Simulation summary

| crystal | system | functional | remark | height above the topmost non-hydrogen atom of the adsorbate-free surface [Å] |
|---|---|---|---|---|
| adsorbate-free Cu(111) | O atom (bonded to C; O-C 1.14 Å; one of 2 alike) of intact adsorbed Co2(CO)8, surface coverage 1.14 nm⁻² | r2SCAN+rVV10 | at best metastable, as a reacted form is lower | 5.1 |